Calculated properties

Within AM05, BiCuO2 (P63/mmc) is found to have a theoretical energy gap of 0.3 eV.
Within optB86b-vdW, CoAsO4 (C2/m) (at 4 GPa) is found to have a theoretical direct gap Eg,dir of 1.267 eV.